Compound & Symmetry & System & Theory & Ionization potential (IP) [eV] \\
\hline
HfSnS4 & C2/m, no. 12 & nanosheet, 2 layers thick & LDA & 6.7 \\